We ran r2SCAN meta-GGA on ErCr4Al8 (space group I4/mmm) (remark: 4f moments left out) and found that its site magnetic moment (max.) is 2.87 Bohr magnetons, its net magnetization is 0.00 T, its magnitude of the spin polarisation of the Fermi-level density of states is 0.00 % and its FM stabilisation energy against the most favourable competing order is -405 meV per magnetic atom.

We ran AMSET (on r2SCAN's bands) on Mg2ZnTe3 (space group Cc) (wavelength: 355, thickness: 2000, diameter: 80, bias: 5, gap: HSE06, bands: semilocal, shift: 0.58) (remark: with an input set by hand) and found that its electron mobility in the photodiode is 273.7 cm2/V·s and its μh (photodiode) is 34.3 cm2/V·s.

When NbS (space group P-6m2) is calculated with r2SCAN meta-GGA, the reflectance contrast between polarisations at 633 nm is 6 points, the imaginary part of the interband dielectric function averaged over 800–2500 nm is 22.3, the ⟨σ_abs⟩/V over the 700–1350 nm band for a small sphere in H₂O is 9.3 μm² per μm³ and the ⟨σ_abs⟩/V over the 400–700 nm band for a small sphere in H₂O is 11.7 μm² per μm³.

We ran r2SCAN meta-GGA on HfTi2N (space group C2/m) and found that its enthalpy of formation is -1.05 eV/atom.

We ran r2SCAN meta-GGA on the (110) surface of Mg7SiN6 (space group Ibam) and found that its surface formation energy is 1.60 J/m².

When Sc2Se2S (space group C2/m) is calculated with r2SCAN meta-GGA, the lattice contribution to the thermal conductivity along a at 300 K (Boltzmann transport, r2SCAN functional) is 4.50 W m⁻¹ K⁻¹, the lattice thermal conductivity along the b axis at 300 K (BTE, r2SCAN) is 4.38 W m⁻¹ K⁻¹, the lattice contribution to the c-axis thermal conductivity at 300 K from Boltzmann transport theory at the r2SCAN level is 3.91 W m⁻¹ K⁻¹, the phonon mean free path at 50% cumulative lattice thermal conductivity at 300 K (BTE, r2SCAN) is 32.6 nm, the mean κ_lat at 300 K with no phonon–isotope scattering (r2SCAN phonon BTE) is 4.33 W m⁻¹ K⁻¹ and the Γ_4ph/Γ_total of heat-carrying phonons at 300 K (r2SCAN, BTE) is 4.6 %.

When Hg2Tl7 (space group P-3m1) is calculated with r2SCAN+rVV10, the crystallographic density Dx is 11.90 g/cm3, the E_hull (compound itself excluded from the hull) is 5 meV per atom, the cohesive energy per atom is 1.98 eV/atom and the D(EF) is 0.38 per eV per atom.

We ran derived from AMSET without the carriers' screening of phonons (r2SCAN's bands fitted to HSE06's, with spin-orbit coupling), and from the phonons' Boltzmann equation (r2SCAN+rVV10) on Ag2In2SiSe6 (space group Cc) and found that its maximum n-type thermoelectric figure of merit at 600 K (κL scaled from 300 K) is 0.5.